Calculated properties

ωB97M-V/C-PCM//B3LYP-D4 gives the oxidative reaction of H2O2 with the Ge–H bond of Ge(SiH3)3–H (a molecular model of SiGe) in aqueous medium (microsolvated by 3 additional waters, 1 mol/L etchant, concerted oxidation) (remark: this method missed its lab check; the change with temperature is unreliable; B3LYP-D4 and ωB97M-V disagree, so the saddle may be misplaced; probably too high, as this functional overestimates saddles with a long O-O bond; ωB97M-V's barriers for Ge and SiGe are far above those from measured etch rates) a log10 of the Eyring rate per bond in s⁻¹ (80 °C, 1 mol/L of etchant) of -13.2.

r²SCAN gives a Pt-for-Ga substitution in InGaZnO4 (space group P2/m) (cation-ordered structure, lowest-energy configuration for each charge state) (remark: not checked against measurements) a lowest principal value of the elastic dipole (positive if it expands the crystal) (charge +1, Fermi level at the valence band top) of 2.5 eV, a middle principal value of the elastic dipole (positive if it expands the crystal) (charge +1, Fermi level at the valence band top) of 9.3 eV and a highest principal value of the elastic dipole (positive if it expands the crystal) (charge +1, Fermi level at the valence band top) of 11.8 eV.